Compound, Symmetry, Method, Remark, Highest phonon wavenumber at q = 0 (without LO–TO splitting) [1/cm]
AgNiCo₃O₈, "C2/m, no. 12", r2SCAN+U, has imaginary modes; without LO-TO splitting, 627